Calculated properties

* Al₂SiO₅ [Pnnm], temperature: 300: Boltzmann equation in PET-OMAD, on a structure that the potential relaxed and DFT didn't share of the lattice thermal conductivity that is tunnelling between modes at 300 K by the Boltzmann equation in a learned potential 6.81 %, share of the heat-carrying phonons' scattering that is by four-phonon collisions at 300 K by the Boltzmann equation in a learned potential 5.4 %, free path beyond which half of the heat is carried at 300 K by the Boltzmann equation in a learned potential 53.0 nm, lattice thermal conductivity along a at 300 K by the Boltzmann equation in a learned potential 7.60 W/(m K), lattice thermal conductivity along b at 300 K by the Boltzmann equation in a learned potential 12.96 W/(m K), lattice thermal conductivity along c at 300 K by the Boltzmann equation in a learned potential 11.78 W/(m K) [lab value: thermal conductivity = 7.58 W/(m K) (andalusite, 293 K), thermal conductivity = 7.57 W/(m K) (andalusite, 298 K, natural)]
* ordered Ge₀.₅Si₀.₅C [P-4m2]: TASK computed excess of the least direct gap over the band gap in TASK 0.39 eV
* TiTa2W [Fm-3m]: r2SCAN (remark: the magnetic order is undecided) magnetic moment 0.0 μB/atom
* Cu₂ZnTi₂Ta₂O₁₂ [Pnnn]: r²SCAN+U shear modulus 114 GPa, Young's modulus 294 GPa